First-principles data

ordered Zr0.5Ti0.5O2 [Cmmm, no. 65], under biaxial strain of +0.5% in the (001) plane | rigid-ion Morse (force field) | E(ε) − E(0) 0.831 meV per atom | average in-plane normal stress (+ tensile, − compressive) 2.276 GPa